Calculated properties

Within LDA+SOC, tetragonal intermetallic Hf2Ru (space group No. 123) (remark: doubtful: it includes the strain energy of another functional's geometry) is found to have an E_form of -0.5 eV atom⁻¹.
BeZn3Te4 (space group I-42m) was studied in r²SCAN, where its cell volume per atom equals 27 A^3/atom.